Calculated properties

1. the gas-phase ion-pair formation e⁻ + Si(tBu)F2 → SiF2⁻ + tBu⁺ + e⁻: CCSD(T)//ωB97X-D3(BJ) (remark: not checked against measurements) 0 K thermochemical threshold energy 7.97 eV
2. La-doped wurtzite Ga$_{0.75}$Sc$_{0.25}$N with La on 8.33% of cation sites, zero stress, one Ga$_{32}$Sc$_{12}$La$_4$N$_{48}$ special quasirandom structure (SQS): DFT (r2SCAN) (remark: not checked against measurements) piezoelectric coupling coefficient k$_t$^2 9.3 %
3. InGaZnO$_4$ (amorphous, quench rate = 3 K/ps), Zn atom (bonded to 4 O; 3.35 Å from the defect) at an O vacancy holding one H (charge +1; as H on metal; the missing O was bonded to 2 In and 1 Zn; nearest metals Zn at 2.1 Å, In at 2.1 Å, In at 2.1 Å, Ga at 3.0 Å and Zn at 3.5 Å): LAK on r²SCAN geometries (remark: such values missed their lab check; a learned potential made the glass) zinc-67 quadrupolar coupling C_Q -23.1 MHz
4. amorphous multicomponent oxide with In, Ga and Zn cations in a mole ratio of 1:1:4, In atom (neighbours O at 2.13, 2.22, 2.22 and 2.25 Å; H at 1.95 Å; nearest metal Zn at 3.15 Å; 1.95 Å from the defect) at an O vacancy holding one H (charge 0; as H on metal; the missing O was bonded to 2 In and 2 Zn; nearest metals In at 1.9 Å, In at 2.2 Å, Zn at 2.3 Å, Zn at 2.5 Å and In at 3.5 Å): DFT (r2SCAN) (remark: not checked against measurements; a learned potential made the glass; it may ionize in a larger cell; this method's Ga and In couplings were 30 to 70% too small in two measured radicals; the isotropic part lacks core polarization; this form is never the stable one in HSE06) isotropic hyperfine parameter a for In-115 982 MHz, principal hyperfine parameter A$_{ii}$ of ¹¹⁵In (smallest in magnitude) 932 MHz, middle eigenvalue of the In-115 hyperfine matrix (ordered by magnitude) 934 MHz, ¹¹⁵In hyperfine interaction along the principal axis of strongest coupling 1082 MHz
5. non-polar Pbcn phase of Hf$_{0.5}$Zr$_{0.5}$O$_2$ with 3.12% of the cations replaced by Mn and 1.56% of the O sites vacant for charge compensation, zero stress, one Zr$_{16}$Hf$_{15}$MnO$_{63}$ special quasirandom structure (SQS): DFT (r2SCAN) (remark: not checked against measurements) total energy relative to the ferroelectric orthorhombic phase (Pca21) 63.5 meV per formula unit
6. m-hafnium oxide, C–Si defect pair ($\mathrm{C_{O}}$–$\mathrm{Si_{Hf}}$), charge state +3, total spin 1/2, O site with CN = 3 (avg. O–Hf 2.08 Å), point group ≈ C1: DD-PBE0 on HSE06 geometries total spin population on the C atoms 0.56 electrons, total spin population on the Hf atoms 0.11 electrons, total spin population on the O atoms 0.30 electrons, total spin population on the Si atoms 0.03 electrons
7. SiMe3F adsorbed on bare Mo(110), coverage 0.89 per nm², reacted: split into SiC2H6F (on Mo) and CH3 (on Mo), 1 Si-C bond opened: rev-vdW-DF2 (remark: the same calculation in r2SCAN+rVV10 missed its lab check; other products may be lower) energy change on reactive adsorption of the gas-phase molecule (negative if exothermic) -1.17 eV
8. the reaction SiH3SiH2SiH2* → SiH3SiH2* + SiH2* on Sc/Si-terminated ScSi(010) (axes c < a < b): harmonic transition-state theory on rev-vdW-DF2 (remark: this method missed its lab check on barriers; the program warned about an electronic state) log10 of the forward rate constant in s⁻¹ at 200 °C 7.1, log10 of the forward rate constant in s⁻¹ at 300 °C 8.1, log10 of the forward rate constant in s⁻¹ at 400 °C 8.8, log10(k$_{rev}$/s⁻¹) at 300 °C, per site at unit coverages 3.6